Calculated properties

When IrPt3 in Pm-3m is calculated with r2SCAN, the calculated E_gap is 0.00 eV.